Calculations on Cs$_{4}$Ag$_{6}$S$_{5}$ (P31m, No. 157) with r2SCAN+rVV10 shifted to the HSE06 gap yield a RI (long-wavelength limit) of 2.08, an electronic dielectric constant of 4.34, a n at 589 nm of 2.19, a long-wavelength refractive-index anisotropy of 0.058, a birefringence value (Δn) at λ = 589 nm of 0.079 and an Abbe number (ν$_{d}$) of 13.

Calculations on Tl$_{2}$PbCeS$_{4}$ (P2/m, No. 10) with r2SCAN shifted to the HSE06 gap with spin–orbit coupling yield a RI (long-wavelength limit) of 3.03, an electronic dielectric constant of 9.16, a n at 589 nm of 3.29, a long-wavelength refractive-index anisotropy of 0.068, a birefringence value (Δn) at λ = 589 nm of 0.144 and an optical absorption edge at 1 μm⁻¹ (direct transitions only) of 1.11 eV.